[Hf(C₆H₅O₇)(OH)₃]²⁻ in aqueous solution, distorted octahedral, singlet, ligand bound by 1 alcohol OH and 2 carboxyl O, protonated at coordinated alcohol O; ligand, in any protonation state: citrate / ωB97M-V/SMD//B3LYP-D4 with no outer waters / IAO charge on Hf: 1.69 e / intrinsic atomic orbital charge on the citrate ligand: -2.21 e / mean q_IAO per OH ligand: -0.49 e / maximum hydrogen IAO charge: 0.395 e
[Hf(HO₂)(O₂)(OH)₃(H₂O)]²⁻ in aqueous solution, distorted pentagonal bipyramidal, singlet, ligand bound by 3 O, protonated at O; ligand, in any protonation state: peroxide / ωB97M-V/SMD//B3LYP-D4 with no outer waters / IAO charge on Hf: 1.60 e / sum of IAO partial charges over the atoms of the HO₂ ligand: -0.73 e / sum of IAO partial charges over the atoms of the O₂ ligand: -1.23 e / mean q_IAO per OH ligand: -0.58 e / IAO-derived charge of the aquo ligand: 0.10 e / maximum hydrogen IAO charge: 0.421 e
aqueous [Hf(C2H4NO2)(OH)3(H2O)2], distorted pentagonal bipyramidal, singlet, ligand bound by 1 O on N and 1 carbonyl O, protonated at amide N; ligand, in any protonation state: acetohydroxamate / ωB97M-V/SMD//B3LYP-D4 with no outer waters / IAO charge on Hf: 1.67 e / intrinsic atomic orbital charge on the acetohydroxamate ligand: -0.43 e / mean q_IAO per H₂O ligand: 0.17 e / mean q_IAO per OH ligand: -0.53 e / maximum hydrogen IAO charge: 0.439 e
[HfCl₄(OH)₂]²⁻ in aqueous solution, octahedral, S = 0 / ωB97M-V/SMD//B3LYP-D4 with no outer waters / IAO charge on Hf: 1.32 e / average IAO charge per Cl ligand: -0.59 e / mean q_IAO per OH ligand: -0.48 e / maximum hydrogen IAO charge: 0.394 e
aqueous species HfCl₅(H₂O)⁻, octahedral, S = 0 / ωB97M-V/SMD//B3LYP-D4 with no outer waters / IAO charge on Hf: 1.17 e / average IAO charge per Cl ligand: -0.48 e / IAO-derived charge of the aquo ligand: 0.21 e / maximum hydrogen IAO charge: 0.448 e
[Hf(C₆H₅O₇)(OH)(H₂O)₃] in water, distorted capped trigonal prismatic, singlet, ligand bound by 1 alcohol O and 2 carboxyl O, protonated at carboxyl O; ligand, in any protonation state: citrate / ωB97M-V/SMD//B3LYP-D4 with no outer waters / IAO charge on Hf: 1.76 e / intrinsic atomic orbital charge on the citrate ligand: -1.93 e / mean q_IAO per H₂O ligand: 0.22 e / partial charge on the hydroxide ligand from intrinsic atomic orbital analysis: -0.48 e / maximum hydrogen IAO charge: 0.448 e